Simulation summary

1. aqueous equilibrium [Cd(C3H3O4)(H2O)5]⁺ + H2O ⇌ [Cd(C3H2O4)(H2O)6] + H⁺, ligand, in any protonation state: malonate: PBE0-D3(BJ)/SMD//B3LYP-D4 with no outer waters and a literature proton hydration energy (remark: the same calculation in ωB97M-V/SMD missed its lab check; the method's mean absolute error on like measurements is 4.1 log units) pK_a at 25 °C 9.7
2. acid dissociation [Ru(HSO4)(H2O)5]⁺ ⇌ [Ru(SO4)(H2O)5] + H⁺ in water, ligand, in any protonation state: sulfate: ωB97M-V/C-PCM//B3LYP-D4 with no outer waters and a literature proton hydration energy (remark: the same calculation in ωB97M-V/SMD missed its lab check; a structure keeps a stray imaginary mode) pK_a at 25 °C -5.6
3. acid dissociation [Fe(C5H7O2)(H2O)4]⁺ ⇌ [Fe(C5H7O2)(OH)(H2O)3] + H⁺ in water, ligand, in any protonation state: acetylacetonate: ωB97M-V/SMD//B3LYP-D4 with 12 explicit outer waters (remark: this method missed its lab check; the method's mean absolute error on like measurements is 1.6 log units) pK_a at 25 °C 9.3, standard Gibbs free energy of reaction at 25 °C 53.3 kJ/mol
4. aqueous reaction [Ce(C2O4)2(H2O)4]⁻ → [Ce(C2O4)2(OH)(H2O)2]²⁻ + H2O + H⁺, ligand, in any protonation state: oxalate: PBE0-D3(BJ)/SMD//B3LYP-D4 with no outer waters and a literature proton hydration energy (remark: the same calculation in ωB97M-V/SMD missed its lab check; the method's mean absolute error on like measurements is 4.1 log units) pK_a at 25 °C 13.7